Simulation summary

(Br2)(NH3)2 [R-3m] by rev-vdW-DF2 => density 2.58 g/cm3
tetragonal Ca2 Fe1 Li1 N2 [I-42m] by r2SCAN => density 3.03 g/cm3, E_compound − E_competing phases 16 meV per atom, crystal binding energy relative to isolated atoms 4.08 eV/atom
EuNiO3 [Pnma] by r2SCAN => density 8.01 g/cm3, E_compound − E_competing phases -65 meV per atom, crystal binding energy relative to isolated atoms 5.24 eV/atom, density of states at the Fermi level 0.34 per eV per atom
rhombohedral Ca4 Fe1 O5 [R-3m] by r2SCAN => density 3.83 g/cm3, E_compound − E_competing phases 73 meV per atom, crystal binding energy relative to isolated atoms 5.52 eV/atom
orthorhombic Au1 Na5 Sb2 [Pmma] by r2SCAN+rVV10 => density 4.35 g/cm3, E_compound − E_competing phases 55 meV per atom, crystal binding energy relative to isolated atoms 2.36 eV/atom
CdNi2O3 [P-3m1] by r2SCAN+U => density 7.43 g/cm3, E_compound − E_competing phases 57 meV per atom
tetragonal Bi4 I2 Ir1 [I4/m] by r2SCAN+rVV10 => density 8.74 g/cm3, E_compound − E_competing phases 51 meV per atom, crystal binding energy relative to isolated atoms 3.13 eV/atom, density of states at the Fermi level 0.30 per eV per atom
monoclinic Ag5 Ni2 O10 Sb2 [C2/m] by r2SCAN => density 6.70 g/cm3, E_compound − E_competing phases 47 meV per atom, crystal binding energy relative to isolated atoms 3.91 eV/atom
monoclinic Bi1 Cd1 F1 O2 [P2_1/m] by r2SCAN => density 7.58 g/cm3, E_compound − E_competing phases 21 meV per atom, crystal binding energy relative to isolated atoms 3.63 eV/atom
monoclinic Bi1 Ca1 F7 [P2_1] by r2SCAN => density 4.45 g/cm3, E_compound − E_competing phases -32 meV per atom, crystal binding energy relative to isolated atoms 3.91 eV/atom
rhombohedral Er1 Li1 Se2 [R-3m] by r2SCAN+rVV10 => density 6.18 g/cm3, E_compound − E_competing phases -67 meV per atom
trigonal Al2 Gd1 Si2 [P-3m1] by PBE => density 4.35 g/cm3, E_compound − E_competing phases -5 meV per atom, crystal binding energy relative to isolated atoms 4.32 eV/atom, density of states at the Fermi level 0.43 per eV per atom
orthorhombic O1 V1 [Cmcm] by r2SCAN+U => density 5.55 g/cm3; vs observed: O1 V1 (Fm-3m): density 5.758 g/cm³
L12 Ni3In by r2SCAN => density 9.55 g/cm3, E_compound − E_competing phases 71 meV per atom, crystal binding energy relative to isolated atoms 4.13 eV/atom, density of states at the Fermi level 0.67 per eV per atom
tetragonal F1 K3 Mn2 P2 [P4/nmm] by r2SCAN => density 2.85 g/cm3, E_compound − E_competing phases 24 meV per atom, crystal binding energy relative to isolated atoms 3.31 eV/atom
RbBF4 [Pnma] by r2SCAN+rVV10 => density 3.28 g/cm3, E_compound − E_competing phases -304 meV per atom, crystal binding energy relative to isolated atoms 5.07 eV/atom
PNH3Cl3 [P-1] by r2SCAN+D4 => density 1.77 g/cm3, E_compound − E_competing phases 137 meV per atom
triclinic F11 Ge2 Tl3 [P-1] by r2SCAN => density 6.33 g/cm3, E_compound − E_competing phases 20 meV per atom, crystal binding energy relative to isolated atoms 3.94 eV/atom
K4Ca2Co9Ni4Sb [I4/mcm] by r2SCAN => density 4.53 g/cm3, E_compound − E_competing phases 211 meV per atom, crystal binding energy relative to isolated atoms 3.53 eV/atom, density of states at the Fermi level 0.75 per eV per atom
cubic Ag1 Se1 Tl1 [F-43m] by r2SCAN+rVV10 => density 8.55 g/cm3, E_compound − E_competing phases 145 meV per atom, crystal binding energy relative to isolated atoms 2.90 eV/atom; vs observed: Ag1 Se1 Tl1 (TiNiSi type, Pnma): density 8.93 g/cm³ (X-ray diffraction)
LiCuCr2O6 [R3] by r2SCAN => density 4.84 g/cm3, E_compound − E_competing phases 92 meV per atom, crystal binding energy relative to isolated atoms 4.74 eV/atom, density of states at the Fermi level 0.39 per eV per atom
tetragonal BaS·2H2O [P4mm] by r2SCAN+rVV10 => density 3.44 g/cm3, E_compound − E_competing phases -20 meV per atom, crystal binding energy relative to isolated atoms 3.98 eV/atom
orthorhombic Bi2 Pd1 Rb2 [Cmcm] by r2SCAN+rVV10 => density 6.37 g/cm3, E_compound − E_competing phases -38 meV per atom, crystal binding energy relative to isolated atoms 2.70 eV/atom
rhombohedral F6 V1 Zr1 [R-3] by r2SCAN+U => density 3.15 g/cm3, E_compound − E_competing phases 2 meV per atom